At the PBEsol ΔSCF on r²SCAN+rVV10 geometries level, a surface Hf atom (bonded to 6 O, and to Cl of the adsorbate; 1.2 Å below the adsorbate-free surface's top heavy atom) beside intact adsorbed BCl3 on pristine (001) facet of m-HfO2 (coverage 0.95 per nm²) (remark: its lab check passed, but had no case like this; the surface is metastable, as it has a lower form; its calibration, in a metal, may not carry over; at best metastable, as a reacted form is lower; a bond of the surface opens; less sure for a transition metal in a compound) shows a Hf 4f7/2 binding energy (referenced to the vacuum level of the adsorbate-free surface, calibrated to one measured line) of 22.03 eV.